Computed values

| compound | space group | case | theory | remark | result |
|---|---|---|---|---|---|
| the second transition state in the aqueous cleavage of the Si-O bond of Si(CH3)(OH)2-OSiH3 (a cluster model of a low-k organosilicate) by HF2⁻ | - | no further explicit waters, etchant at 1 mol/L, associative path; at this point: Si-O breaks | B3LYP-D4/C-PCM | - | Si-O distance (bond to the leaving group) 2.277 Å; magnitude of the imaginary frequency 155 cm-1 |
| heavily doped GaAs (F-43m) with 3.12% substitution of As by Sn ([Sn] = 6.9×10²⁰ cm⁻³) | - | periodically repeated neutral dopants, lattice constants fixed at the undoped r2SCAN values, no SOC | TASK on r²SCAN geometries | not checked against measurements | dopant scattering potential for holes (rms matrix element times cell volume, between states 0.55 Å⁻¹ apart and 0.27 eV from the band edge) 160 eV Å³ |
| hydroxylated α-cristobalite SiO2(101) with 4.9 single silanols per nm² | - | reaction O-VO(OiPr)2* + H2O + H2O → O-VO(OH)(OiPr)* + iPrOH + H2O (co-reactant's ligand exchange; following O-H* + VO(OiPr)3 → O-VO(OiPr)2* + iPrOH; the grafted V is bonded to one O of the surface), slab model with a 1.63 nm² lateral cell | transition-state theory on RPBE//r²SCAN+rVV10 | r2SCAN+rVV10 missed its lab check on barriers; a higher saddle may lie on the way | log10 of the rate constant of crossing the barrier in s⁻¹ (from the adsorbed state, 100 °C) -5.7; log10 of the rate constant of crossing the barrier in s⁻¹ (from the adsorbed state, 200 °C) -2.1; log10 of the rate constant of crossing the barrier in s⁻¹ (from the adsorbed state, 300 °C) 0.2; log10 of the rate constant of crossing the barrier in s⁻¹ (from the adsorbed state, 400 °C) 1.8 |
| RuAl | Pm-3m, No. 221 | vacancy-mediated rhenium diffusion, replacing aluminum, with an aluminum-site vacancy as its partner | PBEsol on r²SCAN geometries | not checked against measurements; the vacancy wasn't relaxed in its final electronic state; in the lowest pair an atom of Ru has filled the Al vacancy and left its own site empty | solute-vacancy binding energy (positive if they attract) 0.17 eV |
| MgZnSe2 | P-4m2 | Er on Zn's site, an ordered alloy, with chemical potentials relative to the elements of 0 eV for Er and 0 eV for Zn | r²SCAN+rVV10 with HSE06 band edges | the guest's 4f shell is frozen; not checked against measurements | formation energy with Fermi level at valence band top (charge +1) -3.62 eV; formation energy with Fermi level at valence band top (charge -1) 2.30 eV; formation energy with Fermi level in mid gap -2.15 eV |
| hydroxylated hexagonal La2O3(0001) surface at a coverage of 10.0 OH nm⁻² | - | surface O atom (bonded to 2 La, and to Ta of the adsorbate; 0.1 Å below the adsorbate-free surface's top heavy atom) beside the adsorbed product of the step O-H* + Ta(NtBu)(NEt2)3 → O-Ta(NtBu)(NEt2)2* + HNEt2, coverage = 0.83/nm2 | HSE06 ΔSCF on r²SCAN+rVV10 geometries | its lab check passed, but had no case like this; one of several forms of this termination; the surface is metastable, as it has a lower form; the product may have lower forms; a little less sure, as it converged slowly | core-level O 1s binding energy (from the vacuum level of the adsorbate-free surface, calibrated to one measured line) 532.72 eV |
| protonolysis reaction SiH2ClOCH3(g) + CH3OH(g) → SiH2(OCH3)2(g) + HCl(g) | - | - | PBE0-D3(BJ)//ωB97X-D3(BJ) | the same calculation in ωB97M-V missed its lab check on activation energies; part of the path wasn't followed, so the barrier may be higher | activation enthalpy at 298 K (from separated reactants, singlet path) 40.5 kJ/mol |
| NH2/H-terminated AlN(10-10) (one NH2 per surface Al, one H per surface N) | - | reaction N-H* + Si2Cl6 → N-Si(SiCl3)Cl2* + HCl (first ligand exchange; SiCl3 = trichlorosilyl), simulation box cross-sectional area: 0.93 nm2 | RPBE//r²SCAN+rVV10 | not checked against measurements | adsorption energy before reaction (negative if bound) 0.61 eV; reaction energy (from the separated reactants to the separated products) 0.68 eV; reaction energy (from the separated reactants to the separated products, at the best site found) 0.63 eV; reaction energy (from the separated reactants to the adsorbed products, before desorption) -0.07 eV; desorption energy of the gaseous product 0.75 eV |